Computed values

## AsGa7P6 (R3), Va_Ga× defect (site 1 of 3), supercell size: 28 atoms
DFT-PBEsol results
remark: doubtful: the moment doesn't fit the electron count, so bands are partly filled on this k-mesh
M_tot per cell: 0.671 μB
maximum local spin moment: 0.074 μB

## Cu4SnSr (F-43m), Fe_Cu defect, 1/16 substitution
DFT (LDA) results
remark: doubtful: the moment doesn't fit the electron count, so bands are partly filled on this k-mesh
M_tot per cell: 3.221 μB
maximum local spin moment: 2.678 μB

## EuHBr (P4/nmm), S substituting for Br, 1 in 8
DFT-PBEsol results
M_tot per cell: 55 μB
maximum local spin moment: 6.685 μB

## O3SnTi (Pm), Bi_Sn defect, 1/6 substitution
DFT (LDA) results
remark: doubtful
M_tot per cell: 0.000 μB
maximum local spin moment: 0.000 μB

## wurtz-stannite CdCu2S4Si, As_Si defect, 1/4 substitution
DFT-r2SCAN results
M_tot per cell: 1 μB
maximum local spin moment: 0.153 μB

## WMo2S3Se3 (P3m1), neutral S-on-Mo antisite (next to 3 S and 3 Se), 36-atom cell
DFT (LDA) results
remark: doubtful
M_tot per cell: 0.500 μB
maximum local spin moment: 0.072 μB

## Al5AsInSb5 (P3m1), Pb_Al defect (site 1 of 5), 1/20 substitution
r2SCAN+rVV10 results
remark: doubtful: the moment doesn't fit the electron count, so bands are partly filled on this k-mesh
M_tot per cell: 0.555 μB
maximum local spin moment: 0.056 μB

## AcF6Ga (R-3m), O_i× defect, supercell size: 24 atoms
PBEsol+SOC results
M_tot per cell: 2 μB
maximum local spin moment: 1.316 μB
maximum absolute m_orb over all atomic sites: 0.004 μB

## Sr2ZnO2I2 (C2/m), Se substituting for I, 1 in 12
DFT-r2SCAN results
M_tot per cell: 1 μB
maximum local spin moment: 0.504 μB

## beta-H3RbSi, Va_H× defect (site 2 of 2), supercell size: 30 atoms
DFT (LDA) results
M_tot per cell: 1 μB
maximum local spin moment: 0.531 μB

## rock-salt CdS (Fm-3m), Ru substituting for Cd, 1 in 27
PBEsol+SOC results
remark: doubtful: the moment doesn't fit the electron count, so bands are partly filled on this k-mesh
M_tot per cell: 0.680 μB
maximum local spin moment: 0.422 μB
maximum absolute m_orb over all atomic sites: 0.247 μB

## PrC3O6H3 (R3m), F_i× defect, supercell size: 26 atoms
DFT-PBEsol results
M_tot per cell: 3 μB
maximum local spin moment: 1.530 μB

## K4OBr2 (I4/mmm), S substituting for Br, 1 in 10
DFT-r2SCAN results
M_tot per cell: 1 μB
maximum local spin moment: 0.210 μB

## reidite (O4SiZr), Au_Zr defect, 1/8 substitution
r2SCAN+D3(BJ) results
M_tot per cell: 1 μB
maximum local spin moment: 0.408 μB

## Bi2OS2 (Cmme), As substituting for S (4-fold site), 1 in 12
r2SCAN+D3(BJ) results
remark: doubtful
M_tot per cell: 0.345 μB
maximum local spin moment: 0.112 μB

## O3Te (R-3c), Pt_Te defect, 1/8 substitution
r2SCAN+D3(BJ) results
M_tot per cell: 2 μB
maximum local spin moment: 0.517 μB

## alpha-Ga2O3 (R-3c), Hg substituting for Ga, 1 in 16
DFT-PBEsol results
M_tot per cell: 1 μB
maximum local spin moment: 0.187 μB

## Ni2O4Si (Fd-3m), Au_Ni defect, 1/16 substitution
PBEsol+SOC results
M_tot per cell: 29.02 μB
maximum local spin moment: 1.553 μB
maximum absolute m_orb over all atomic sites: 0.326 μB

## Br6HfLi2 (P-31m), Va_Br× defect, supercell size: 27 atoms
r2SCAN+D3(BJ) results
M_tot per cell: 0.999 μB
maximum local spin moment: 0.335 μB

## CaMg3O4 (Cmmm), Bi_Ca defect, 1/6 substitution
optPBE-vdW results
M_tot per cell: 1 μB
maximum local spin moment: 0.291 μB

## O3SnZn (R32), F_i× defect, supercell size: 40 atoms
PBEsol+U results
M_tot per cell: 0.991 μB
maximum local spin moment: 0.097 μB

## Sr7H12Br2 (P-6), neutral Br vacancy (15-fold site), 63-atom cell
DFT-r2SCAN results
M_tot per cell: 1 μB
maximum local spin moment: 0.014 μB

## AlIn4P4Sb (Cm), Va_In× defect (site 2 of 4), supercell size: 30 atoms
PBE0 results
remark: doubtful
M_tot per cell: 1 μB

## Ba2OTe (P4/nmm), Sb_Te defect, 25% Sb-doped
HLE16 results
M_tot per cell: 1 μB
maximum local spin moment: 0.344 μB

## wolframite-type O4ScTa, Nb_Sc defect, 1/4 substitution
DFT-r2SCAN results
M_tot per cell: 2 μB
maximum local spin moment: 1.039 μB

## alpha-cristobalite GeO2 (P41212), Sc_Ge defect, 1/8 substitution
DFT-r2SCAN results
M_tot per cell: 1 μB
maximum local spin moment: 0.432 μB

## Hg4Se5Zn (I-4m2), Ag_Zn defect, 1/5 substitution
DFT (LDA) results
remark: doubtful
M_tot per cell: 0.000 μB
maximum local spin moment: 0.000 μB

## zinc-blende GaP, Pt_Ga defect, 1/27 substitution
DFT-r2SCAN results
remark: doubtful: the moment doesn't fit the electron count, so bands are partly filled on this k-mesh
M_tot per cell: 1.25 μB
maximum local spin moment: 0.283 μB

## Au2Cs3I (P4/mmm), Zn_Au defect, 25% Zn-doped
DFT-r2SCAN results
remark: doubtful: the moment doesn't fit the electron count, so bands are partly filled on this k-mesh
M_tot per cell: 0.719 μB
maximum local spin moment: 0.049 μB

## InS3Sc, Va_Sc× defect in a sheet, supercell size: 20 atoms
DFT-r2SCAN results
M_tot per cell: 1 μB

## BaO3Ti (Amm2), Va_O× defect (next to 2 Ti), supercell size: 30 atoms
DFT-PBEsol results
remark: doubtful: the moment doesn't fit the electron count, so bands are partly filled on this k-mesh
M_tot per cell: 1.181 μB
maximum local spin moment: 0.144 μB

## In2S3, As_S defect (site 3 of 3) in a sheet, 1/12 substitution
DFT (LDA) results
M_tot per cell: 1 μB
maximum local spin moment: 0.830 μB